crystal, case, theory, remark, result
amorphous In-Ga oxide (In:Ga = 1:2), "Ga atom (bonded to 4 O; 3.92 Å from the defect) at interstitial H (charge -1; as a hydroxyl; nearest metals Ga at 2.5 Å, In at 2.6 Å, Ga at 2.6 Å, In at 2.8 Å and Ga at 2.9 Å)", LAK on r²SCAN geometries, "such values missed their lab check; a learned potential made the glass; metals trap two of the electrons, and in HSE06 such forms are almost never as stable as charge +1; includes a lasting rearrangement of the glass", quadrupole coupling C_Q of ⁷¹Ga 8.2 MHz
amorphous Ga-Zn oxide (Ga:Zn = 1:2), "Ga atom (bonded to 4 O; 3.26 Å from the defect) at interstitial H (charge -1; as a hydroxyl; nearest metals Zn at 2.3 Å, Zn at 2.4 Å, Ga at 2.6 Å, Ga at 2.6 Å and Ga at 2.9 Å)", LAK on r²SCAN geometries, "such values missed their lab check; a learned potential made the glass; metals trap two of the electrons, and in HSE06 such forms are almost never as stable as charge +1", quadrupole coupling C_Q of ⁷¹Ga 8.3 MHz
amorphous InGaZnO4 (cooled at 3 K/ps), "Ga atom (neighbours O at 1.82, 1.87 and 1.88 Å; H at 1.53 Å; nearest metal Ga at 3.02 Å; 1.53 Å from the defect) at an O vacancy holding one H (charge -1; as H on metal; the missing O was bonded to 1 In and 2 Ga; nearest metals Ga at 1.6 Å, In at 1.6 Å, Ga at 2.2 Å, In at 3.1 Å and Ga at 3.6 Å)", LAK on r²SCAN geometries, "such values missed their lab check; a learned potential made the glass; metals trap two of the electrons, and in HSE06 such forms are almost never as stable as charge +1", quadrupole coupling C_Q of ⁷¹Ga 18.6 MHz; field-gradient asymmetry η 0.86
amorphous In-Ga mixed oxide with a molar In-to-Ga ratio of 1:1, "Ga atom (bonded to 4 O; 3.36 Å from the defect) at an O vacancy (charge +2; the missing O was bonded to 2 In and 1 Ga; nearest metals In at 2.2 Å, In at 2.4 Å, Ga at 2.8 Å, Ga at 3.1 Å and Ga at 3.4 Å)", HSE06 on r²SCAN geometries, such values missed their lab check; a learned potential made the glass; includes a lasting rearrangement of the glass, quadrupole coupling C_Q of ⁷¹Ga 20.7 MHz
"amorphous mixed oxide of indium, gallium and zinc in the atomic proportions 1:3:2", "Ga atom (bonded to 5 O; to 6 O without the defect; 2.77 Å from the defect) at an O vacancy holding two H (charge +2; as one H on metal and a hydroxyl; the missing O was bonded to 1 In, 1 Ga and 2 Zn; nearest metals Ga at 1.7 Å, Zn at 2.1 Å, Zn at 2.3 Å, In at 2.8 Å and Ga at 3.5 Å)", HSE06 on r²SCAN geometries, such values missed their lab check; a learned potential made the glass, quadrupole coupling C_Q of ⁷¹Ga 13.8 MHz
amorphous-phase Ga₂O₃, "Ga atom (bonded to 4 O at 1.83 to 1.87 Å) (the 3rd highest in coupling of 3 such), non-defective cell, melt-quench realization 1", LAK on r²SCAN geometries, such values missed their lab check; a learned potential made the glass, quadrupole coupling C_Q of ⁷¹Ga -13.9 MHz
"amorphous mixed oxide of indium, gallium and zinc in the atomic proportions 1:2:1", "Ga atom (bonded to 4 O; 3.31 Å from the defect) at interstitial H (charge -1; as H on metal; nearest metals Ga at 1.5 Å, Ga at 2.7 Å, In at 2.8 Å, Ga at 3.0 Å and Ga at 3.0 Å)", HSE06 on r²SCAN geometries, such values missed their lab check; a learned potential made the glass; usually not the lowest form at this charge; includes a lasting rearrangement of the glass, quadrupole coupling C_Q of ⁷¹Ga 19.0 MHz
"amorphous mixed oxide of indium, gallium and zinc in the atomic proportions 3:1:2", "Ga atom (bonded to 5 O; 3.82 Å from the defect) at an O vacancy (charge +2; the missing O was bonded to 3 In and 1 Zn; nearest metals In at 2.4 Å, In at 2.5 Å, In at 2.6 Å, Zn at 2.8 Å and In at 3.5 Å)", r2SCAN, such values missed their lab check; a learned potential made the glass, quadrupole coupling C_Q of ⁷¹Ga -13.3 MHz; field-gradient asymmetry η 0.20